At the DFT (r2SCAN) level, Ti5Mn2In3 in P4/mmm shows a ΔE_f of -0.20 eV per atom.

According to r²SCAN+rVV10, Ag3AlP2 in Ibam has a ΔE_f of -0.09 eV per atom.

According to DFT (r2SCAN), Y2MgPdO5 in Pca21 has a ΔE_f of -2.89 eV per atom.

According to r²SCAN+rVV10, CdZnSn2Sb4 in I-4m2 has a ΔE_f of 0.08 eV per atom.

According to r²SCAN+U, Y4Cu2MnFeO10 in Pm has a ΔE_f of -2.82 eV per atom.

At the DFT (r2SCAN) level, LuB3O6 in Pca21 (without spin polarization) shows a ΔE_f of -2.88 eV per atom.

According to DFT (r2SCAN), Nb3Cr2In in Pmma has a ΔE_f of 0.04 eV per atom.

At the DFT (r2SCAN) level, TiCrMnC in P4/nmm shows a ΔE_f of -0.44 eV per atom.

At the DFT (r2SCAN) level, SnGe5Si in P-1 shows a ΔE_f of 0.03 eV per atom.

According to DFT (r2SCAN), Ag2CdSnTe4 in P-42m has a ΔE_f of -0.26 eV per atom.

According to DFT (r2SCAN), Ca2RuIn in Pmma has a ΔE_f of -0.16 eV per atom.

At the r²SCAN+rVV10 level, MgTaSbO6 in Pna21 shows a ΔE_f of -2.56 eV per atom.

According to DFT (r2SCAN), CaTi3O6 in Ia-3 has a ΔE_f of -3.21 eV per atom.

At the DFT (r2SCAN) level, copper iodide (CuI) in P42/m shows a ΔE_f of -0.21 eV per atom. In the lab, CuI (marshite, F-43m) shows a formation enthalpy of -67.8 kJ/mol (298 K).

According to r²SCAN+rVV10, CuHfTaTe5 in R3m has a ΔE_f of -0.46 eV per atom.

At the DFT (r2SCAN) level, Cr4B in P63mc shows a ΔE_f of 0.16 eV per atom.

According to DFT (r2SCAN), Zn2HfGeO6 in Pna21 has a ΔE_f of -2.27 eV per atom.

According to DFT (r2SCAN), CaMo3P in R-3m has a ΔE_f of -0.41 eV per atom.

According to DFT (r2SCAN), LaNb3Ga2B4 in P2/c has a ΔE_f of -0.79 eV per atom.

At the revTPSS level, YMnCo4 in F-43m shows a ΔE_f of -0.06 eV per atom.

At the DFT (r2SCAN) level, t-zirconium dioxide shows a ΔE_f of -3.71 eV per atom. In the lab, ZrO2 (phase not stated) shows a formation enthalpy of -258.2 kcal/mol (298 K).

According to r²SCAN+rVV10, TiNi2As2 in P-3m1 has a ΔE_f of -0.55 eV per atom.

According to DFT (r2SCAN), ZrRuO4 in P21/c has a ΔE_f of -2.42 eV per atom.

At the DFT (r2SCAN) level, SrCuC in P-1 shows a ΔE_f of -0.08 eV per atom.